We ran GGA-PBEsol on vanadium hopping between interstitial positions in aluminium nitride (AlN) (path: the lowest for long-range travel within one plane, charge +2) (remark: depends on the cell's size; a rival form or path lies close; the supercell may bias an open shell's anisotropy; not checked against measurements) and found that its lowest principal value of the saddle's elastic dipole less the ground state's orientation average (positive if it expands the crystal) is -0.2 eV, its middle principal value of the saddle's elastic dipole less the ground state's orientation average (positive if it expands the crystal) is 1.3 eV and its highest principal value of the saddle's elastic dipole less the ground state's orientation average (positive if it expands the crystal) is 16.8 eV.
When the gas-phase reaction Al(N(CH3)2)2Br → Al(N(CH3)2)2 + Br is calculated with a collision-limit estimate on ωB97M-V//PBE0-D3(BJ) with Lindemann falloff (remark: not checked against measurements), the log10 of an upper bound on the rate constant in s⁻¹ (300 °C, in 100 Pa of N2) is -23.5.
When C interstitial near SiO2 on polar-face 4H-SiC (3.3 Å into the amorphous SiO2 from interface 1, the Si face, (0001), of 4H-SiC against SiO2, bonded to 1 O + 1 Si at charge +2, bonded to 1 O + 2 Si at charge -2) is calculated with HSE (remark: one site in one model), the net spin moment (charge state -1) is 1 μB, the length of the C atom's shortest bond, to O (charge state -1) is 1.34 Å, the intrinsic atomic orbital (IAO) charge of the C atom (charge state -1) is -0.47 e and the largest Hirshfeld spin of one atom, on C (charge state -1) is 0.50 μB.
We ran RPBE//rev-vdW-DF2 on the elementary step Mo(NH2)Br* → Mo(NH2)* + Br* on β-Mo2N(001) (Mo/N termination) (remark: the program warned about an electronic state; the top lies below the separated reactants or products) and found that its activation barrier from the adsorbed reactant is 0.67 eV.
We ran r²SCAN on a Zn atom (with a share of the trapped electrons; neighbours O at 1.96, 2.09 and 2.19 Å; nearest metal Ga at 2.57 Å; 1.72 Å from the defect) at an O vacancy (charge 0; the missing O was bonded to 1 In, 1 Ga and 2 Zn; nearest metals Ga at 1.6 Å, Zn at 1.7 Å, In at 2.4 Å, Zn at 2.6 Å and Zn at 3.3 Å) in amorphous In-Ga-Zn oxide (In:Ga:Zn = 1:1:4) (remark: such values missed their lab check; a learned potential made the glass) and found that its quadrupole coupling C_Q of ⁶⁷Zn is -23.5 MHz and its field-gradient asymmetry η is 0.72.
We ran RPBE//rev-vdW-DF2 on the reaction cyclo[CCHCHCHCH]* → CHCHCHCHC* on Si-terminated TiSi(210) (axes b < c < a) (remark: not checked against measurements) and found that its reaction energy (each species adsorbed separately) is 0.53 eV.
We ran r2SCAN+rVV10 on wurtzite GaN alloyed with Er at 4.17% of the cation sites (stress-free, single Ga46Er2N48 special quasirandom structure, collective polarization reversal through the hexagonal-BN-like intermediate) (remark: not checked against measurements) and found that its switching barrier is 455.2 meV per formula unit, its energy of the reversed state relative to the start, with the dopants left in place is 0.0 meV per formula unit and its spontaneous polarization (half the charge switched along c) is 131.4 μC/cm².
When Hf(CH3NCH2)(N(CH3)2) adsorbed on Si-terminated HfSi(210) (axes b < c < a) is calculated with rev-vdW-DF2, the net Bader charge on the adsorbate is -0.03 e, the work function change on adsorption (one adsorbate per 1.07 nm²) is -0.96 eV and the highest harmonic wavenumber of the adsorbate is 2999 cm-1.
We ran HSE06-D3(BJ)//r2SCAN+rVV10 on the reaction O-H* + O-Hf(NMe2)3* → (O)2Hf(NMe2)2* + HNMe2 (later ligand exchange; following O-H* + Hf(NMe2)4 → O-Hf(NMe2)3* + HNMe2; the grafted Hf is bonded to one O and one OH of the surface) on a-Ta2O5 with 4.7 OH/nm² (surface cell area 1.27 nm²) (remark: not checked against measurements; one patch of a glass that a learned potential made; the initial surface has a lower form) and found that its reaction energy (to the separated products) is 0.74 eV, its reaction energy (to the separated products, at the best site found) is -0.17 eV and its reaction energy (to the adsorbed products, before desorption) is -1.09 eV.
When the gas-phase dissociation CHF2CHF2 → CHF2CHF + F (parent molecule: 1,1,2,2-tetrafluoroethane) is calculated with r2SCAN-D4//ωB97X-D3(BJ) (remark: not checked against measurements), the bond dissociation energy at 0 K is 4.92 eV.
We ran rev-vdW-DF2 on the reaction Ti(CH3CH(CH2)CH3)Br3* + H* → TiBr3* + CH3CH(CH3)CH3* on Al-terminated γ-TiAl(110) (remark: a much lower path may exist) and found that its Ti-C distance in the transition state (breaking bond) is 2.31 Å, its C-H distance in the transition state (forming bond) is 1.64 Å, its magnitude of the transition state's imaginary frequency (rigid slab) is 659 cm-1, its net Bader charge on the adsorbate in the transition state is -1.58 e and its zero-point correction to the forward barrier is -0.03 eV.
We ran HSE06 on r2SCAN geometries on an O atom (bonded to 1 In, 1 Ga and 1 Zn; 1.94 Å from the defect) at interstitial H (charge -1; as a hydroxyl; nearest metals Ga at 2.4 Å, In at 2.8 Å, In at 2.8 Å, Ga at 2.9 Å and Zn at 2.9 Å) in low-density amorphous InGaZnO4 (5.53 g/cm³) (remark: such values missed their lab check; a learned potential made the glass; it may ionize in a larger cell; metals trap two of the electrons, and in HSE06 such forms are almost never as stable as charge +1; includes a lasting rearrangement of the glass) and found that its quadrupole coupling C_Q of ¹⁷O is 5.02 MHz.
When a Ga atom (bonded to 5 O at 1.90 to 2.01 Å) (the higher in coupling of 2 such) in amorphous Ga2O3 (defect-free, melt-quenched sample 4) is calculated with r2SCAN with semicore states (remark: such values missed their lab check; a learned potential made the glass), the quadrupole coupling C_Q of ⁷¹Ga is 26.8 MHz.
We ran harmonic transition-state theory on optB88-vdW//rev-vdW-DF2 on CH3C(CH2)O(ads) → CH3C(CH)O(ads) + H(ads) on the Ru(0001) surface (remark: the same calculation in rev-vdW-DF2 missed its lab check on barriers) and found that its log10 of the forward rate constant in s⁻¹ (200 °C) is 11.1, its log10 of the forward rate constant in s⁻¹ (300 °C) is 11.5, its log10 of the forward rate constant in s⁻¹ (400 °C) is 11.9 and its log10 of the backward rate constant in s⁻¹ (300 °C, per site at unit coverages) is 7.0.
We ran DD-PBE0 on r2SCAN+rVV10 geometries on the RP-type layered perovskite Sr2TiO4 (biaxially strained (001) film, ε = 0%, space group I4/mmm) (remark: not checked against measurements) and found that its calculated band gap is 3.82 eV.
We ran ωB97M-V//r2SCAN+rVV10 on the reaction O-TaCl4* + BEt3 → O-TaEtCl3* + BEt2Cl (ligand swap with a co-reactant; following O-H* + TaCl5 → O-TaCl4* + HCl; the grafted Ta is bonded to one O and one OH of the surface) on α-cristobalite SiO2(101) with 4.9 single silanols per nm² (1.63 nm² cell) (remark: not checked against measurements) and found that its adsorption energy before reaction (negative if bound) is -0.65 eV, its reaction energy (from the separated reactants to the separated products) is 0.54 eV, its reaction energy (from the separated reactants to the separated products, at the best site found) is 0.29 eV, its reaction energy (from the separated reactants to the adsorbed products, before desorption) is 0.00 eV and its desorption energy of the gaseous product is 0.54 eV.
We ran LDA on Ruddlesden-Popper Sr4Ti3O10 ((001) film at +0.5% biaxial strain, space group Cmce, the ideal Ruddlesden-Popper cell's axes a ≤ b, single domain at 0 K and fixed strain) (remark: the same calculation in r2SCAN+rVV10 missed its lab check; functionals disagree on whether it's polar; its symmetry isn't settled) and found that its lowest principal static permittivity is 33.9, its middle principal static permittivity is 395 and its highest principal static permittivity is 461.
We ran HSE06 on r2SCAN+rVV10 geometries on the P21/c monoclinic phase of HfO2 with Mg dopants at 9.38% of cation sites and charge-neutralizing O vacancies at 4.69% of sites (stress-free, Hf29Mg3O61 SQS supercell, one configuration) (remark: not checked against measurements) and found that its energy relative to the polar Pca21 phase is -62.1 meV per formula unit.
We ran ωB97X-D3(BJ) on gaseous ZrCl2Br2⁺ (doublet, cation of: dibromodichlorozirconium) and found that its Zr-Cl distance (center to ligand) is 2.263 Å, its Zr-Br distance (center to ligand) is 2.532 Å, its Br-Zr-Br angle is 71 degrees, its Br-Zr-Cl angle is 116 degrees and its Cl-Zr-Cl angle is 115 degrees.
When nitrogen substituting for oxygen in amorphous indium gallium oxide with In:Ga = 1:5 (O site originally coordinated by three Ga atoms at 1.84, 1.84 and 1.92 Å) is calculated with DD-PBE0 (remark: a learned potential made the glass; not checked against measurements, and a related check on crystals missed; one site in one model), the reaction energy of filling the O vacancy (negative if favourable) (from ½N2, charge 0 when empty and -1 when filled, Fermi level at the conduction band minimum) is -1.65 eV and the reaction energy of filling the O vacancy (negative if favourable) (from ½N2, charge +2 when empty and -1 when filled, Fermi level at the conduction band minimum) is -4.40 eV.
We ran r²SCAN on a F atom occupying a Si lattice site in tungsten silicide (WSi2) [No. 139] and found that its relaxation volume (225-site supercell) is 1.9 Å³, its distance from the defect atom to the nearest W atom is 2.12 Å, its displacement of the F defect atom from the center of its site is 0.55 Å and its Bader charge of the F defect atom is -0.79 e.
We ran transition-state theory on rev-vdW-DF2//r2SCAN+rVV10 on the reaction Mo(NMe2)4 → Mo(NMe2)3* + NMe2* (Mo(NMe2)4 = tetrakis(dimethylamido)molybdenum) on Mo (110), bare (A = 1.12 nm², P = 10 Pa) (remark: this method missed its lab check on sticking probabilities; a higher saddle may lie on the way; other bonds change too) and found that its log10 of the reverse rate constant in s⁻¹ (250 °C) is 3.7 and its log10 of the reaction probability per collision (250 °C) is 0.0.
When the etch step (*Ge)(*GeH)(*Si)Si(OH) + H2O(g) → (*GeH)(*Si)Si(OH)2 + *GeH (H2O breaking the Si-Ge back bond) on Si0.5Ge0.5(100) fully covered by OH–Si–Ge–H dimers, with the adsorbates on alternating sides of the row (Si site with initial bond lengths Si–O 1.66 Å, Si–Si 2.36 Å, Si–Ge 2.39 and 2.47 Å, cleavage of the 2.39 Å bond, 1.22 nm² surface cell) is calculated with r2SCAN+rVV10 (remark: one random arrangement of the alloy), the change in the cell's outward dipole (at the transition state, from the surface before the step) is 0.17 e Å, the Hirshfeld charge of the reacting Ge atom (at the transition state) is -0.09 e, the Hirshfeld charge of the reacting Si atom (at the transition state) is 0.26 e, the Hirshfeld charge of the reacting O atom (at the transition state) is -0.13 e, the Hirshfeld charge of the reacting H atom (at the transition state) is 0.10 e and the change in the cell's outward dipole (with the products adsorbed, from the surface before the step) is -0.06 e Å.
We ran scalar-relativistic LDA on an isolated neutral Cl–Se atom pair (energies in the center-of-mass system, collision at zero impact parameter, lowest state found) (remark: not checked against measurements) and found that its distance of closest approach (at 1000 eV) is 0.520 Å and its distance of closest approach (at 3000 eV) is 0.3457 Å.
When Li2PtSb [F-43m] is calculated with RPBE + Boltzmann transport with electron-phonon scattering (remark: the same calculation in r2SCAN missed its lab check on Hall coefficients for a constant mean free path), the ordinary weak-field Hall coefficient at 295 K (negative if electron-like) is 2.18 ×10⁻¹⁰ m³/C and the phonon-limited Hall mobility at 295 K is 10 cm²/(V s).
When the aqueous cleavage of the Si-H bond of Si(SiH3)3-H (a cluster model of silicon) by water (helped by ethylenediamine) (with 3 extra explicit water molecules and 1 M etchant, via an associative route) is calculated with ωB97M-V/C-PCM//B3LYP-D4 (remark: this method missed its lab check; the change with temperature is unreliable), the log10 of the Eyring rate per bond in s⁻¹ (80 °C, 1 mol/L of etchant) is -2.1.
We ran PBE0-D3(BJ)//ωB97X-D3(BJ) on the gas-phase dissociative ionization e⁻ + VI4 → VI3 + I⁺ + 2 e⁻ (remark: not checked against measurements; includes a large, rough spin-orbit shift) and found that its thermochemical threshold energy at 0 K is 12.15 eV.
When the reaction N-[C2H6ClSi]* + HfCl4 → N-HfCl3* + [C2H6ClSi]Cl at a full inhibitor layer of dichlorodimethylsilane (bound by SiMe2Cl2 + H* → SiC2H6Cl* + HCl; 2.6 per nm²) on a-Si3N4 slab terminated by NH2 (4.3 nm⁻²) and NH (4.3 nm⁻²) (A = 1.16 nm², P = 10 Pa) is calculated with transition-state theory on optB88-vdW//r2SCAN+rVV10 (remark: not checked against measurements; a higher saddle may lie on the way; its edge-sharing tetrahedra may be unusually reactive; one patch of a glass that a learned potential made; the slab has a lower form; with estimated vibrations), the log10 of the rate constant of the reaction from the adsorbed state in s⁻¹ (250 °C) is -18.0.
When an In atom (neighbours O at 2.11, 2.12, 2.12 and 2.30 Å; nearest metal Ga at 2.88 Å; 3.34 Å from the defect) at an O vacancy holding one H (charge 0; as H on metal; the missing O was bonded to 1 In and 2 Ga; nearest metals Ga at 1.6 Å, Ga at 1.7 Å, In at 2.9 Å, Ga at 3.1 Å and Ga at 3.2 Å) in amorphous indium gallium oxide with an atomic In:Ga ratio of 1:2 is calculated with LAK on r2SCAN geometries (remark: not checked against measurements; a learned potential made the glass; the isotropic part lacks core polarization; this form is never the stable one in HSE06), the isotropic ¹¹⁵In hyperfine coupling is 1169 MHz, the principal ¹¹⁵In hyperfine value (smallest in size) is 1103 MHz, the principal ¹¹⁵In hyperfine value (middle in size) is 1106 MHz and the principal ¹¹⁵In hyperfine value (largest in size) is 1296 MHz.
When bis(cyclopentadienyl)dihydridomolybdenum adsorbed on a full inhibitor layer of butanethiol (bound by BuSH → C4H9S* + ½ H2; 5.6 per nm²), less one molecule per cell, on bare TiN(100) surface (1.78 nm² surface unit cell) is calculated with transition-state theory on optB88-vdW//r2SCAN+rVV10 (remark: not checked against measurements; the reference layer relaxed to a lower form; with estimated vibrations), the log10 of the rate constant of molecular desorption in s⁻¹ (150 °C) is 10.4, the log10 of the rate constant of molecular desorption in s⁻¹ (250 °C) is 11.7 and the log10 of the rate constant of molecular desorption in s⁻¹ (350 °C) is 12.5.
We ran HSE06+rVV10 on r2SCAN+rVV10 geometries on one Zr atom on a free-standing h-BN monolayer with a four-atom vacancy (one N atom plus its three nearest neighbors removed) (remark: the same calculation in r2SCAN+rVV10 missed its lab check) and found that its binding energy (at its deepest site, against the free atom, positive if bound) is 14.39 eV and its energy relative to an adatom on the pristine sheet (at its deepest site) is -13.28 eV.
We ran r²SCAN on hydrogen interstitial (H_i) in amorphous In-Ga oxide with In:Ga = 3:1 (q = -1, H–Ga = 1.60 Å, nearest O at 2.34 Å from H) (remark: a learned potential made the glass; this method's wavenumbers just missed their lab check) and found that its highest harmonic wavenumber of H is 1779 cm-1 and its Bader charge of H is -0.44 e.